First-principles data

crystal; symmetry; system; theory; remark; result
clean hexagonal La2O3(0001); -; Cl atom (bonded to Mo, and to La of the surface) of intact adsorbed MoO2Cl2, coverage 0.83 × 10¹⁴ cm⁻²; r2SCAN on r2SCAN+rVV10 geometries; a little less sure, as it converged slowly; "Q_Bader of Cl (final state, incl. core-hole charge) 0.05 e; Bader electrons gained by the adsorbate upon core-hole creation (overestimates the charge transfer) 0.17"
bare cubic TaN(100), distorted; -; "Cl atom (bonded to Ta of the surface; one of 3 alike) of reacted PCl3 (split into P (on N and Ta) and 3 × Cl (on Ta)), coverage 0.65 per nm²"; r2SCAN on r2SCAN+rVV10 geometries; "the thin slab distorts; the surface is metastable, as it has a lower form; other products may be lower"; "ground-state partial charge on Cl from Bader analysis -0.61 e; Q_Bader of Cl (final state, incl. core-hole charge) 0.01 e; Bader electrons gained by the adsorbate upon core-hole creation (overestimates the charge transfer) 0.48; range (max − min) of Cl 2p3/2 shifts over like atoms in the initial-state approximation 0.05 eV"
AlN(10-10) (clean surface); -; "Cl atom (bonded to Si; one of 4 alike) of intact adsorbed Si2Cl6, coverage 1.08 × 10¹⁴ cm⁻²"; r2SCAN on r2SCAN+rVV10 geometries; at best metastable, as a reacted form is lower; "ground-state partial charge on Cl from Bader analysis -0.72 e; Q_Bader of Cl (final state, incl. core-hole charge) 0.02 e; Bader electrons gained by the adsorbate upon core-hole creation (overestimates the charge transfer) 0.24; range (max − min) of Cl 2p3/2 shifts over like atoms in the initial-state approximation 0.26 eV"
NiAl(110) (clean surface); -; Cl atom (bonded to Nb) of intact adsorbed NbCl5, coverage 1.08 × 10¹⁴ cm⁻²; r2SCAN on r2SCAN+rVV10 geometries; -; ground-state partial charge on Cl from Bader analysis -0.52 e
clean Rh(111) surface; -; Cl atom (bonded to 3 Rh of the surface) of the adsorbed product of the step WCl5 → WCl4* + Cl*, coverage 1.01 × 10¹⁴ cm⁻²; r2SCAN on r2SCAN+rVV10 geometries; the product may have lower forms; "ground-state partial charge on Cl from Bader analysis -0.40 e; Q_Bader of Cl (final state, incl. core-hole charge) 0.00 e; Bader electrons gained by the adsorbate upon core-hole creation (overestimates the charge transfer) 0.68"
bare Si0.5Ge0.5(100), with buckled dimers (p(2×2)); -; Cl atom (bonded to Al, and to Si of the surface) of intact adsorbed AlMe2Cl, coverage 0.82 per nm²; r2SCAN on r2SCAN+rVV10 geometries; "one random arrangement of the alloy; at best metastable, as a reacted form is lower"; "ground-state partial charge on Cl from Bader analysis -0.81 e; Q_Bader of Cl (final state, incl. core-hole charge) -0.09 e; Bader electrons gained by the adsorbate upon core-hole creation (overestimates the charge transfer) 0.25"
bare β-Ga2O3(010); -; "Cl atom (in AlCl2; bonded to Al) of reacted AlCl3 (split into AlCl2 (on Ga and O) and Cl (on Ga)), coverage 0.73 per nm²"; r2SCAN on r2SCAN+rVV10 geometries; "the surface is metastable, as it has a lower form; other products may be lower"; "ground-state partial charge on Cl from Bader analysis -0.78 e; Q_Bader of Cl (final state, incl. core-hole charge) 0.05 e; Bader electrons gained by the adsorbate upon core-hole creation (overestimates the charge transfer) 0.14"
pristine (001) facet of C54-type TiSi2; -; "Cl atom (bonded to Ti of the surface; one of 2 alike) of reacted MoOCl4 (split into Cl2Mo (on Si and Ti), O (on Si and Ti) and 2 × Cl (on Ti)), coverage 0.64 × 10¹⁴ cm⁻²"; r2SCAN on r2SCAN+rVV10 geometries; "the thin slab distorts; the surface is metastable, as it has a lower form; other products may be lower"; "ground-state partial charge on Cl from Bader analysis -0.62 e; Q_Bader of Cl (final state, incl. core-hole charge) -0.01 e; Bader electrons gained by the adsorbate upon core-hole creation (overestimates the charge transfer) 0.49"
hydroxylated (-111) surface of monoclinic ZrO2 with 4.5 bridging OH groups per nm²; -; "Cl atom (bonded to Si, and to Zr of the surface; one of 2 alike) of intact adsorbed SiCl4, coverage 0.75 × 10¹⁴ cm⁻²"; r2SCAN on r2SCAN+rVV10 geometries; "partly dissociated, with a bond stretched by over 18%; a bond of the surface opens"; "ground-state partial charge on Cl from Bader analysis -0.73 e; Q_Bader of Cl (final state, incl. core-hole charge) -0.02 e; Bader electrons gained by the adsorbate upon core-hole creation (overestimates the charge transfer) 0.21; range (max − min) of Cl 2p3/2 shifts over like atoms in the initial-state approximation 0.15 eV"
pristine (001) facet of m-HfO2; -; Cl atom (bonded to Ta, and to 2 Hf of the surface) of intact adsorbed TaCl5, coverage 0.95 × 10¹⁴ cm⁻²; r2SCAN on r2SCAN+rVV10 geometries; "the surface is metastable, as it has a lower form; at best metastable, as a reacted form is lower"; "ground-state partial charge on Cl from Bader analysis -0.62 e; Q_Bader of Cl (final state, incl. core-hole charge) 0.02 e; Bader electrons gained by the adsorbate upon core-hole creation (overestimates the charge transfer) 0.19"
clean CoSi2(111) surface with Si–Co–Si trilayer termination; -; "Cl atom (in Cl2OW; bonded to W, and to Si and Co of the surface) of reacted WOCl4 (split into Cl2OW (on Co and Si), Cl (on Si) and Cl (on Co and Si)), coverage 0.91 × 10¹⁴ cm⁻²"; r2SCAN on r2SCAN+rVV10 geometries; other products may be lower; "ground-state partial charge on Cl from Bader analysis -0.61 e; Q_Bader of Cl (final state, incl. core-hole charge) -0.08 e; Bader electrons gained by the adsorbate upon core-hole creation (overestimates the charge transfer) 0.66"
excess chlorine atom in a-Ru80P20; -; in one cell, at the highest saddle of the easiest endless path, with nearby atoms Ru 2.18, Ru 2.22, Ru 2.23, Ru 2.28, Ru 2.54, Ru 2.71 Å away; r²SCAN; a learned potential made the glass; "Bader effective charge of Cl -0.55 e; approximate V̄_Cl per atom 20.4 Å^3; maximum host-atom displacement d_max (found for ruthenium) 0.82 Å"
an extra Cl atom in amorphous W2N; -; in one cell, at the highest saddle of the easiest endless path, with nearby atoms W 2.40, W 2.47, W 2.49, N 2.57, W 2.57, N 2.62, N 2.66, W 2.71, W 2.95 Å away; r²SCAN; a learned potential made the glass; "Bader effective charge of Cl -0.73 e; approximate V̄_Cl per atom 27.2 Å^3; maximum host-atom displacement d_max (found for nitrogen) 1.28 Å"
4H-CSi; -; defect pair of a Cl-for-C substitution and an Al-for-Si substitution, 4H polytype, charge 0, on the Si site with 4 C at 1.89 to 1.90 Å and the C site with 4 Si at 1.88 to 1.90 Å, atom: Cl with 3 Si at 2.23 to 2.60 Å and 1 Al at 2.28 Å, part of the defect; r²SCAN; -; ground-state q_Bader(Cl) -0.94 e
bare W(110); -; Cl atom (bonded to Zr, and to 3 W of the surface) of intact adsorbed ZrCl4, coverage 0.88 per nm²; r2SCAN on r2SCAN+rVV10 geometries; partly dissociated, with a bond stretched by over 18%; "ground-state partial charge on Cl from Bader analysis -0.68 e; Q_Bader of Cl (final state, incl. core-hole charge) -0.14 e; Bader electrons gained by the adsorbate upon core-hole creation (overestimates the charge transfer) 0.57"
fluorine-terminated (101) surface of α-cristobalite SiO2 with 4.9 F atoms/nm²; -; "Cl atom (bonded to Ta; Cl-Ta 2.23 Å) of intact adsorbed TaCl5, coverage 0.61 × 10¹⁴ cm⁻²"; r2SCAN on r2SCAN+rVV10 geometries; -; "ground-state partial charge on Cl from Bader analysis -0.44 e; Q_Bader of Cl (final state, incl. core-hole charge) 0.16 e; Bader electrons gained by the adsorbate upon core-hole creation (overestimates the charge transfer) 0.06"
bare Cu(111); -; "Cl atom (in Cl2MoO; bonded to Mo, and to Cu of the surface; one of 2 alike) of the adsorbed product of the step MoO2Cl2 → MoOCl2* + O*, coverage 1.14 per nm²"; r2SCAN on r2SCAN+rVV10 geometries; "not fully relaxed in its magnetic state; the product may have lower forms"; "ground-state partial charge on Cl from Bader analysis -0.53 e; Q_Bader of Cl (final state, incl. core-hole charge) -0.02 e; Bader electrons gained by the adsorbate upon core-hole creation (overestimates the charge transfer) 0.72"
hafnium carbide (HfC); Fm-3m; Cl at an interstitial site, ground-state site, kick-out geometry with Cl on the C site, Cl neighbors: 6 Hf and 2 C, matrix C shifted off-lattice; r²SCAN; -; "net Bader charge of chlorine -0.90 e; V_Bader(Cl) 16.3 Å^3"
clean Al(111) surface; -; "Cl atom (in Cl3W; bonded to W, and to Al of the surface; one of 3 alike) of the adsorbed product of the step WCl4* → WCl3* + Cl* (earlier: WCl5 dissociates at its bond to Cl), coverage 0.91 × 10¹⁴ cm⁻²"; r2SCAN on r2SCAN+rVV10 geometries; the product may have lower forms; "ground-state partial charge on Cl from Bader analysis -0.75 e; Q_Bader of Cl (final state, incl. core-hole charge) -0.10 e; Bader electrons gained by the adsorbate upon core-hole creation (overestimates the charge transfer) 0.67"